First-principles data

optB88-vdW//rev-vdW-DF2 run on dissociation of adsorbed HCN to adsorbed CN and H on Sc/Si-terminated ScSi(010) (unit cell with c < a < b) (remark: the same calculation in rev-vdW-DF2 missed its lab check; the program warned about an electronic state) finished: reaction barrier measured from the adsorbed reactant = 0.59 eV, transition-state energy relative to the gas-phase reactant = -1.27 eV
DFT-r2SCAN run on a-InGaZnO₄ obtained at a quenching rate of 3 K ps⁻¹, O atom (bonded to 3 Ga; 2.48 Å from the defect) at interstitial H (charge -1; as a hydroxyl; nearest metals Ga at 2.4 Å, In at 2.5 Å, In at 2.8 Å, In at 3.2 Å and Zn at 3.3 Å) (remark: not checked against measurements; a learned potential made the glass; it may ionize in a larger cell; metals trap two of the electrons, and in HSE06 such forms are almost never as stable as charge +1; includes a lasting rearrangement of the glass; without the cell's charged background, about 0.2 eV higher per unit of positive charge; with the core hole its sign may differ) finished: initial-state O 1s core-level shift (CLS) from the mean O binding energy in the defect-free film = -0.26 eV, initial-state contribution to the O 1s binding energy shift, referenced to the same atom with no defect present = -0.08 eV
a mean-field microkinetic model on r2SCAN+rVV10//rev-vdW-DF2 (worse than guessing on published processes) run on thermal ALD of Ru on Ru(0001) from Ru(EtCp)(dmpd), then O3, doses: 10 Pa for 2 s then 100 Pa for 10 s, with 5 s purges, dmpd: 2,4-dimethylpentadienyl (remark: this model missed its lab check; the model has no sink for the precursor's carbon, so any that stays limits growth; self-limited growth) finished: net Ru gain per ALD cycle at a substrate temperature of 400 °C = 1.4 atoms/nm²
r2SCAN+rVV10 run on Cl₂ on clean Ge(100)-p(2×2) with buckled dimers, coverage 0.78 per nm², reacted: split into 2 × Cl (on Ge), 1 Cl-Cl bond opened (remark: this method missed its lab check) finished: adsorption energy of the reacted state relative to the gas-phase molecule (negative if exothermic) = -4.55 eV
one-shot HSE06 on r2SCAN+rVV10 orbitals and geometries run on polar o-phase (Pca21) HfO₂ (100) film with 6 layers of metal ions and vacuum on both sides, polar c axis, optimized in-plane lattice constants, as-cut surface areas used, unpassivated (remark: not checked against measurements; the film left that phase as it relaxed, and what it became depends on the search; the k-mesh can miss a band edge) finished: energy from the valence band maximum to the vacuum level (average of both surfaces) = 9.28 eV, χ (mean of both faces) = 3.29 eV, computed Eg (counting any surface states) = 5.98 eV
rev-vdW-DF2 run on breakdown of Pt(CH₂CHCH₂)(CH₂CCH₂) already adsorbed on platinum (111) into Pt(CH₂CHCH₂)* and CH₂CCH₂* (remark: this method puts whole depositions too far uphill) finished: reaction energy with each species adsorbed separately = -0.05 eV
harmonic transition-state theory on optB88-vdW//rev-vdW-DF2 run on SiHOC(CH₃)(CHC(CH₃)(O))* → SiH* + acac* on Ir(111), acac: acetylacetonate (remark: the same calculation in rev-vdW-DF2 missed its lab check on barriers) finished: log10 of the forward rate constant in s⁻¹ at 200 °C = 5.7, log10 of the forward rate constant in s⁻¹ at 300 °C = 6.9, log10 of the forward rate constant in s⁻¹ at 400 °C = 7.8, log10(k_rev/s⁻¹) at 300 °C, per site at unit coverages = 9.5
PBEsol ΔSCF on r2SCAN+rVV10 geometries run on Mo(110)-(2×1) with 0.5 ML of O in threefold hollow sites, Mo atom (in Cl3MoO; bonded to O and 3 Cl, and to 2 O of the surface) of reacted MoOCl4 (split into Cl3MoO (on Mo and O) and Cl (on Mo)), surface coverage 0.89 nm⁻² (remark: its lab check passed, but had no case like this; other products may be lower; less sure for a transition metal in a compound) finished: Mo 3d5/2 core-level binding energy (CLBE, Fermi-level reference, aligned to one measured peak) = 229.34 eV, Mo 3d5/2 binding energy shift relative to the substrate peak = 1.44 eV
PBE0-D3(BJ) run on gas-phase reaction SbMe2I → SbMe2 + I finished: ΔH_diss(298 K) of the bond = 235.1 kJ mol⁻¹, ΔrS(298 K, 1 bar) = 125 J/(mol K)
transition-state theory on r2SCAN+rVV10 run on amorphous Al2O3 with 7.2 OH per nm², isopropoxodimethylaluminium adsorbed on a full inhibitor layer of acetylacetone (enol) (bound by Hacac + OH* → C5H7O2* + H2O; 3.6 per nm²), less one molecule per cell,, 1.11 nm² cell (remark: not checked against measurements; a better pose may have been missed; one patch of a glass that a learned potential made; the slab has a lower form; with estimated vibrations) finished: Arrhenius parameter Ea of molecular desorption at 250 °C = 1.32 eV, log10 of the pre-exponential factor for molecular desorption in s⁻¹ at 250 °C = 20.6, lg(k_des/s⁻¹), molecular desorption, T = 150 °C = 4.9, lg(k_des/s⁻¹), molecular desorption, T = 250 °C = 7.9, lg(k_des/s⁻¹), molecular desorption, T = 350 °C = 10.0
rev-vdW-DF2 run on reaction H2* → 2 H* on Si-terminated CoSi2(111) precovered with 2.0 Co(Cp) per nm², cell cross-section 1.49 nm^2 (remark: this method missed its lab check on clean surfaces' barriers; the clean surface was searched harder than the layer; the clean surface's cell may differ in width; the clean surface's value is doubtful; it binds differently on the clean surface) finished: transition-state destabilisation relative to the clean surface, both energies referenced to the gas (positive = less stable) = 0.39 eV
DFT-r2SCAN run on GaN, point defect Ruᵢ, N↑ − N↓ equivalent to 1 μB at q = +1 and 0 μB at q = 0, higher-lying local minimum at q = 0 (remark: one charge is never the lowest (negative U); one charge would lose its carrier to a band; such barriers missed their lab check, and real ones can be far lower) finished: classical electron trapping barrier from configuration-coordinate potential energy curves, defect charge +1 before capture = 0.42 eV
RPBE//rev-vdW-DF2 run on SiClCH₃ on the Si-terminated C49-TiSi₂(021) surface (a < c < b) (remark: the same calculation in rev-vdW-DF2 missed its lab check) finished: ΔE_form (ref. CH₄(g), SiH₄(g), HCl(g), H₂(g)) = -0.57 eV
PBEsol (partly with r2SCAN force constants) + T-matrix and Boltzmann transport run on β-Ga₂O₃, point defect Fᵢ, defects of charge -1 at 1×10²⁰ cm⁻³, no scattering by free electrons or holes, mean over crystal directions (remark: the same calculation in r2SCAN missed its lab check on dopants that give free carriers; the defect's scattering is probably a little low) finished: LTC at 300 K with the defect modelled as massless and altering only the interatomic force constants = 14.9 W m⁻¹ K⁻¹
DFT-r2SCAN run on GaSb in F-43m, cleavage on the (110) plane, cut between atomic planes 2.17 Å apart, with Ga and Sb outermost on both sides (remark: on a k-mesh that may miss the band edges) finished: computed bandgap at a rigid opening displacement of 0.15 Å = 0.31 eV, computed bandgap at a rigid opening displacement of 0.3 Å = 0.26 eV, computed bandgap at a rigid opening displacement of 0.45 Å = 0.23 eV, computed bandgap at a rigid opening displacement of 0.6 Å = 0.20 eV, computed bandgap at a rigid opening displacement of 0.68 Å = 0.18 eV, computed bandgap at a rigid opening displacement of 0.8 Å = 0.16 eV
ωB97M-V//ωB97X-D3(BJ) run on gas-phase dissociative electron attachment e⁻ + EtSH → C2H5 + SH⁻, parent molecule: ethanethiol (remark: not checked against measurements) finished: thermodynamic energy threshold E_thr at 0 K = 0.87 eV
PBEsol + non-self-consistent spin-orbit coupling on rescaled r2SCAN geometries run on cubic W in No. 229, unsupported (100) film with a thickness of 0.63 nm, made, number of atomic layers: 4, T: 300 K, transport axis: [001] (remark: not checked against measurements; functionals differ widely on its moments) finished: conductance per unit width in the ballistic limit (Fermi energy shifted by -0.2 eV) = 5.65 G₀/nm, conductance per unit width in the ballistic limit (Fermi energy shifted by -0.1 eV) = 6.04 G₀/nm, conductance per unit width in the ballistic limit (Fermi energy shifted by +0.1 eV) = 7.10 G₀/nm, conductance per unit width in the ballistic limit (Fermi energy shifted by +0.2 eV) = 6.90 G₀/nm
r2SCAN + spin-orbit coupling run on L12 YPt3 in Pm-3m, r2SCAN structure finished: ballistic conductance per unit area across the (001) plane = 0.644 ×10¹⁵ S/m², ballistic conductance per unit area across the (110) plane = 0.670 ×10¹⁵ S/m², ballistic conductance per unit area across the (111) plane = 0.693 ×10¹⁵ S/m²
transition-state theory on r2SCAN-D4//PBE0-D3(BJ) run on gas-phase reaction HfEtCl3 → HfHCl3 + C2H4 (remark: not checked against measurements; the saddle lies below the separated products) finished: log10 of the high-pressure-limit rate constant in s⁻¹ at 200 °C = -2.1, log10 of the high-pressure-limit rate constant in s⁻¹ at 300 °C = 0.5, log10 of the high-pressure-limit rate constant in s⁻¹ at 400 °C = 2.3
DFT-PBEsol run on polar orthorhombic (Pca21) HfO2 with Ce on 3.12% of the cation sites, stress-free, one quasi-random Hf31CeO64 cell, uniform polarization reversal with the polar and spacer layers swapping roles (remark: the same calculation in r2SCAN+rVV10 missed its lab check; another path to the same state is lower; real films switch at far lower fields) finished: intrinsic coercive field from max. dE/dP along the path, forward switching = 16.5 MV/cm, ideal coercive field from the steepest point of the switching energy profile, backward = 16.5 MV/cm
ωB97M-V//ωB97X-D3(BJ) run on NH₂ elimination from gaseous Ga(NH₂)₂⁺ yielding Ga(NH₂)⁺ (remark: not checked against measurements) finished: D(0 K) = 3.48 eV
ωB97M-V//ωB97X-D3(BJ) run on gaseous OsF5⁺, triplet, cation of: osmium pentafluoride (remark: the singlet is spin-contaminated, so the true gap is probably about twice this) finished: S–T gap E_singlet − E_triplet (without ZPVE) = 0.32 eV
ωB97X-D3(BJ) run on gaseous Mo(NtBu)2⁺, doublet, cation of: bis(tert-butylimido)molybdenum finished: Mo(center)–N(ligand) distance = 1.696 angstrom, nitrogen–molybdenum–nitrogen angle = 109 °
r2SCAN + spin-orbit coupling run on La2Ni2I in P-6m2, r2SCAN structure (remark: without dispersion, so weakly bound layers or chains may lie too far apart) finished: mean Fermi velocity vF = 2.59 ×10⁵ m/s
ωB97M-V//ωB97X-D3(BJ) run on the gas-phase dissociative electron attachment e⁻ + Nb(OMe) → Nb + OCH3⁻ (remark: not checked against measurements) finished: thermodynamic energy threshold E_thr at 0 K = 2.67 eV
DFT-r2SCAN run on amorphous InZnO_x (In/Zn = 1/5), In atom (bonded to 5 O; 3.57 Å from the defect) at an O vacancy holding one H (charge -1; as H on metal; the missing O was bonded to 3 In; nearest metals In at 2.1 Å, In at 2.1 Å, In at 2.3 Å, In at 3.5 Å and Zn at 3.5 Å) (remark: such values missed their lab check, which had only other elements; a learned potential made the glass; it may ionize in a larger cell; metals trap two of the electrons, and in HSE06 such forms are almost never as stable as charge +1) finished: quadrupole coupling constant C_Q of ¹¹⁵In = -170 MHz, electric field gradient asymmetry parameter = 0.68
binary-encounter-Bethe (BEB) theory on Hartree-Fock orbitals with an ωB97M-V threshold run on gaseous SF6, name: sulfur hexafluoride (remark: not checked against measurements; its ionization threshold is unsure) finished: total ionization cross section at an incident electron energy of 20 eV = 0.370 Å², total ionization cross section at an incident electron energy of 30 eV = 2.45 Å², total ionization cross section at an incident electron energy of 50 eV = 5.41 Å², total ionization cross section at an incident electron energy of 70 eV = 6.88 Å², total ionization cross section at an incident electron energy of 100 eV = 7.75 Å², total ionization cross section at an incident electron energy of 200 eV = 7.52 Å²
PBE0-D3(BJ) run on gaseous RhF3 finished: dipole moment (magnitude) = 2.39 D, E(HOMO) = -9.05 eV, computed HOMO-LUMO gap (E_LUMO − E_HOMO) = 3.88 eV, ZPE = 15.4 kJ mol⁻¹, S°(298 K) = 317 J/(mol K)
HISS run on F on O's site in amorphous In-Ga oxide (In:Ga = 1:5), at an O site originally bonded to Ga at 1.83 Å, Ga at 1.85 Å, In at 2.13 Å, Fermi level at the conduction band minimum, against ½F2 and ½O2 (remark: a learned potential made the glass; not checked against measurements; one site in one model) finished: E^f (q = +1) = 0.80 eV
RPBE//rev-vdW-DF2 run on reaction 3 Al3Ti(s) + Ti(N(CH3)2)2Cl2(g) → 2 AlN(s) + 4 TiC(s) + 19/3 Al(s) + 1/3 [AlCl3]2(g) + 6 H2(g) (remark: this method missed its lab check, putting depositions too far uphill) finished: reaction energy without zero-point or thermal corrections = -3.08 eV, ΔG at 200 °C with each gas at 1 bar = -7.06 eV, ΔG at 300 °C with each gas at 1 bar = -7.60 eV, ΔG at 400 °C with each gas at 1 bar = -8.15 eV
optB88-vdW//rev-vdW-DF2 run on the reaction CH3C(CH2)NC* → CH3C(CH)NC* + H* on Ni(111) (remark: not checked against measurements) finished: reaction energy with each species adsorbed separately = -0.04 eV
B2GP-PLYP-D3(BJ)//ωB97X-D3(BJ) run on gaseous Ga(NH2), name: amidogallium finished: vertical ionisation energy (VIE) = 9.06 eV